Calculated properties

According to B2GP-PLYP-D3(BJ)//ωB97X-D3(BJ), the CO⁺ + FeF2(CO)3 + 2e⁻ fragmentation channel of gas-phase FeF2(CO)4 under electron impact (remark: not checked against measurements; a ground state's spin is unsure) has a thermochemical onset at 0 K of 14.07 eV.
At the r2SCAN-D4//ωB97X-D3(BJ) level, the gas-phase dissociative ionization e⁻ + MoCp2Cl2 → MoCp2Cl⁺ + Cl + 2 e⁻ (remark: not checked against measurements; a ground state's spin is unsure) shows a thermochemical onset at 0 K of 9.17 eV.
At the B2GP-PLYP-D3(BJ)//ωB97X-D3(BJ) level, the dissociative attachment process e + MnO2Cl → Cl + MnO2⁻ in the gas phase (remark: not checked against measurements; a ground state's spin is unsure; spin-contaminated) shows a thermochemical onset at 0 K of 1.22 eV.
At the B2GP-PLYP-D3(BJ)//ωB97X-D3(BJ) level, dissociative electron attachment to gas-phase CrBr4 yielding Br⁻ and CrBr3 (remark: not checked against measurements; spin-contaminated) shows a thermochemical onset at 0 K of -0.89 eV.
At the B2GP-PLYP-D3(BJ)//ωB97X-D3(BJ) level, the gas-phase dissociative ionization e⁻ + ZnMe(OSiMe3) → ZnMe + OSiMe3⁺ (rearranged) + 2 e⁻ (remark: not checked against measurements) shows a thermochemical onset at 0 K of 10.59 eV.
At the r2SCAN-D4//ωB97X-D3(BJ) level, the gas-phase dissociative electron attachment e⁻ + SnMe(OMe) → Sn(OMe)⁻ + CH3 (remark: not checked against measurements) shows a thermochemical onset at 0 K of 1.23 eV.
At the B2GP-PLYP-D3(BJ)//ωB97X-D3(BJ) level, the gas-phase ion-pair formation e⁻ + SiMe3(NEtMe) → SiMe3⁻ + NEtMe⁺ (rearranged) + e⁻ (remark: not checked against measurements) shows a thermochemical onset at 0 K of 8.41 eV.
At the B2GP-PLYP-D3(BJ)//ωB97X-D3(BJ) level, the gas-phase dissociative electron attachment e⁻ + Mo(PhEt)(CO)3 → Mo(CO)3⁻ + PhEt (PhEt: ethylbenzene) (remark: not checked against measurements) shows a thermochemical onset at 0 K of 1.70 eV.
According to r2SCAN-D4//ωB97X-D3(BJ), the gas-phase dissociative ionization e⁻ + IrCp(CO)(PF3) → IrCp(CO)⁺ + PF3 + 2 e⁻ (remark: not checked against measurements) has a thermochemical onset at 0 K of 10.08 eV.
At the ωB97M-V//ωB97X-D3(BJ) level, the gas-phase dissociative electron attachment e⁻ + c-C4F8 → c-C4F7 + F⁻ (parent molecule: octafluorocyclobutane) (remark: not checked against measurements) shows a thermochemical onset at 0 K of 1.53 eV.
According to CCSD(T)//ωB97X-D3(BJ), the electron-impact fragmentation of SOI2 gas into the cation SI2⁺ and the atomic anion O⁻ (remark: not checked against measurements) has a thermochemical onset at 0 K of 11.09 eV.
At the B2GP-PLYP-D3(BJ)//ωB97X-D3(BJ) level, the dissociative attachment process e + GeCl(OH)3 → Cl + Ge(OH)3⁻ in the gas phase (remark: not checked against measurements) shows a thermochemical onset at 0 K of 1.63 eV.
At the r2SCAN-D4//ωB97X-D3(BJ) level, the gas-phase dissociative electron attachment e⁻ + B(NH2)3 → B(NH2)2⁻ + NH2 (remark: not checked against measurements) shows a thermochemical onset at 0 K of 5.14 eV.
At the ωB97M-V//ωB97X-D3(BJ) level, the gas-phase ion-pair formation e⁻ + GaCl2(NEt2) → GaCl(NEt2)⁺ + Cl⁻ + e⁻ (remark: not checked against measurements) shows a thermochemical onset at 0 K of 7.45 eV.
According to B2GP-PLYP-D3(BJ)//ωB97X-D3(BJ), the gas-phase dissociative ionization e⁻ + TiCp(NMe2)3 → TiCp(NMe2)2 + NMe2⁺ + 2 e⁻ (remark: not checked against measurements; a ground state's spin is unsure; the ion is taken intact, though it has a lower isomer) has a thermochemical onset at 0 K of 11.89 eV.
According to CCSD(T)//ωB97X-D3(BJ), the N2⁺ + Ru(CO)3 + 2e⁻ fragmentation channel of gas-phase Ru(CO)3(N2) under electron impact (remark: not checked against measurements; some of this molecule's thresholds have a large triples correction) has a thermochemical onset at 0 K of 16.42 eV.
According to CCSD(T)//ωB97X-D3(BJ), the reaction InCl2I(g) + e⁻ → InCl2⁺(g) + I(g) + 2e⁻ (remark: not checked against measurements) has a thermochemical onset at 0 K of 10.73 eV.
According to B2GP-PLYP-D3(BJ)//ωB97X-D3(BJ), the process Mo(O)HCl(g) + e⁻ → MoHCl(g) + O⁺(g) + 2e⁻ (remark: not checked against measurements) has a thermochemical onset at 0 K of 20.53 eV.
At the PBE0-D3(BJ)//ωB97X-D3(BJ) level, the gas-phase ion-pair formation e⁻ + Ir(acac)(chd) → Ir(chd)⁺ + acac⁻ + e⁻ (acac: acetylacetonato, chd: 1,3-cyclohexadiene) (remark: not checked against measurements) shows a thermochemical onset at 0 K of 8.48 eV.
At the CCSD(T)//ωB97X-D3(BJ) level, the gas-phase ion-pair formation e⁻ + COF2 → CF2⁺ + O⁻ + e⁻ (remark: not checked against measurements) shows a thermochemical onset at 0 K of 16.71 eV.
At the r2SCAN-D4//ωB97X-D3(BJ) level, the gas-phase ion-pair formation e⁻ + TeCl(NCO) → TeCl⁺ + NCO⁻ + e⁻ (remark: not checked against measurements) shows a thermochemical onset at 0 K of 7.82 eV.
At the PBE0-D3(BJ)//ωB97X-D3(BJ) level, the gas-phase dissociative ionization e⁻ + SiMeF → SiMe + F⁺ + 2 e⁻ (remark: not checked against measurements) shows a thermochemical onset at 0 K of 23.53 eV.
At the PBE0-D3(BJ)//ωB97X-D3(BJ) level, the gas-phase dissociative ionization e⁻ + BCl(OMe) → B(OMe) + Cl⁺ + 2 e⁻ (remark: not checked against measurements) shows a thermochemical onset at 0 K of 16.38 eV.
At the PBE0-D3(BJ)//ωB97X-D3(BJ) level, the gas-phase dissociative electron attachment e⁻ + Ti(vinyl)(OMe)3 → Ti(vinyl)(OMe)2⁻ + OCH3 (remark: not checked against measurements; a ground state's spin is unsure) shows a thermochemical onset at 0 K of 3.69 eV.
At the PBE0-D3(BJ)//ωB97X-D3(BJ) level, the electron-impact fragmentation of MoH2F gas into the cation MoHF⁺ and the atomic anion H⁻ (remark: not checked against measurements) shows a thermochemical onset at 0 K of 10.47 eV.
According to r2SCAN-D4//ωB97X-D3(BJ), the gas-phase ion-pair formation e⁻ + BMe(NEt2) → B(NEt2)⁺ + CH3⁻ + e⁻ (remark: not checked against measurements) has a thermochemical onset at 0 K of 10.74 eV.
At the B2GP-PLYP-D3(BJ)//ωB97X-D3(BJ) level, the gas-phase dissociative electron attachment e⁻ + Ni(CO)3(py) → Ni(CO)2(py)⁻ + CO (py: pyridine) (remark: not checked against measurements) shows a thermochemical onset at 0 K of 0.96 eV.
At the B2GP-PLYP-D3(BJ)//ωB97X-D3(BJ) level, the gas-phase dissociative electron attachment e⁻ + IrCl(PF3)2 → Ir(PF3)2⁻ + Cl (remark: not checked against measurements) shows a thermochemical onset at 0 K of 1.52 eV.
According to PBE0-D3(BJ)//ωB97X-D3(BJ), the gas-phase electron-impact dissociative ionization Zn(OAc) + e⁻ → Zn⁺ + OAc + 2e⁻ (remark: not checked against measurements) has a thermochemical onset at 0 K of 11.27 eV.
According to ωB97M-V//ωB97X-D3(BJ), the electron-impact fragmentation of SnBr3 gas into the cation SnBr2⁺ and the atomic anion Br⁻ (remark: not checked against measurements) has a thermochemical onset at 0 K of 7.63 eV.
According to r2SCAN-D4//ωB97X-D3(BJ), the gas-phase dipolar dissociation e⁻ + ZrCl4(AsH3) → ZrCl4⁻ + AsH3⁺ + e⁻ (remark: not checked against measurements) has a thermochemical onset at 0 K of 8.46 eV.
At the r2SCAN-D4//ωB97X-D3(BJ) level, the gas-phase dissociative ionization e⁻ + SrCp → Sr⁺ + Cp + 2 e⁻ (remark: not checked against measurements) shows a thermochemical onset at 0 K of 8.63 eV.